formula; system; functional; remark; result
interstitial Cl in amorphous In-Ga-Zn-O with an In:Ga:Zn atomic ratio of 1:1:2; site average; HSE06 + transition-state theory with r²SCAN prefactors; "a learned potential made the glass; not checked against measurements; a lower hop is often missed; one hop doesn't show how mobile it is"; "log10 of the lowest-barrier hop's rate per second (charge -1, Cl moves to another place, at 100 °C) -7.6; log10 of the lowest-barrier hop's rate per second (charge -1, Cl moves to another place, at 250 °C) -1.7; log10 of the lowest-barrier hop's rate per second (charge -1, Cl moves to another place, at 400 °C) 1.5"
interstitial F in amorphous In-Ga-Zn-O with an In:Ga:Zn atomic ratio of 1:3:2; site average; HSE06 + transition-state theory with r²SCAN prefactors; "a learned potential made the glass; not checked against measurements; a lower hop is often missed; one hop doesn't show how mobile it is"; "log10 of the lowest-barrier hop's rate per second (charge -1, F moves to another place, at 100 °C) -2.3; log10 of the lowest-barrier hop's rate per second (charge -1, F moves to another place, at 250 °C) 2.1; log10 of the lowest-barrier hop's rate per second (charge -1, F moves to another place, at 400 °C) 4.5"
one H captured at an O vacancy in the amorphous phase of In2O3 (cells of 150 atoms); site average; r²SCAN + transition-state theory; "a learned potential made the glass; not checked against measurements; only 5 of 12 sites gave a value; in r2SCAN it would probably ionise first at some sites"; "log10 of the lowest-barrier hop's rate per second (charge +1, from H on metal to a hydroxyl, at 100 °C) 1.0; log10 of the lowest-barrier hop's rate per second (charge +1, from H on metal to a hydroxyl, at 250 °C) 4.5; log10 of the lowest-barrier hop's rate per second (charge +1, from H on metal to a hydroxyl, at 400 °C) 6.6"
O vacancy holding two H in amorphous Ga2O3; site average; HSE06 (relaxed in HSE06) + transition-state theory with r²SCAN prefactors; "a learned potential made the glass; not checked against measurements"; "log10 of the lowest-barrier hop's rate per second (charge 0, from two H on metals to one H on metal and a hydroxyl, at 100 °C) -3.4; log10 of the lowest-barrier hop's rate per second (charge 0, from two H on metals to one H on metal and a hydroxyl, at 250 °C) 1.3; log10 of the lowest-barrier hop's rate per second (charge 0, from two H on metals to one H on metal and a hydroxyl, at 400 °C) 4.0"
interstitial O in amorphous In-Ga-Zn-O with an In:Ga:Zn atomic ratio of 2:3:1; site average; DD-PBE0 + transition-state theory with r²SCAN prefactors; "a learned potential made the glass; not checked against measurements; it may sooner change its charge at most sites; a lower hop is often missed"; "log10 of the lowest-barrier hop's rate per second (charge 0, the O-O bond passes to another pair of O, at 100 °C) -7.4; log10 of the lowest-barrier hop's rate per second (charge 0, the O-O bond passes to another pair of O, at 250 °C) -1.6; log10 of the lowest-barrier hop's rate per second (charge 0, the O-O bond passes to another pair of O, at 400 °C) 1.7"
substitutional hydrogen on an oxygen site (H_O) in amorphous SnO2; site average; DD-PBE0 + transition-state theory with r²SCAN prefactors; "a learned potential made the glass; not checked against measurements; in r2SCAN it would probably ionise first at some sites; leaves out hops that are too fast for the theory, which lowers the mean"; "log10 of the lowest-barrier hop's rate per second (charge +1, from H on metal to a hydroxyl, at 100 °C) 1.5; log10 of the lowest-barrier hop's rate per second (charge +1, from H on metal to a hydroxyl, at 250 °C) 4.9; log10 of the lowest-barrier hop's rate per second (charge +1, from H on metal to a hydroxyl, at 400 °C) 6.8"